Task: estimate the r²SCAN result for MoCrMnGa in F-43m.
Answer: 4s-projected electron count per Ga site in the occupied bands 1.1, Ga 4s-band center vs. EF (occupied states) -7.68 eV, 4p-projected electron count per Ga site in the occupied bands 2.7 and Ga 4p-band center vs. EF (occupied states) -3.43 eV